Calculations on a-In-Ga-Zn-O (In:Ga:Zn = 1:2:1) containing an O_i defect (at a site where it rests at charge 0 as a peroxide ion, with O bonded to In at 2.11 Å, Zn at 2.11 Å, and O bonded to Ga at 1.85 Å, In at 2.32 Å) with HISS (remark: a learned potential made the glass; not checked against measurements, and a related check on crystals missed; a single hole may be bound too weakly; one site in one model) yield a correlation energy U including structural relaxation of -0.36 eV.